triclinic C₈H₆O₄ [P1̄], at 2 GPa by PBEsol0 -> calculated minimum direct band gap 4.281 eV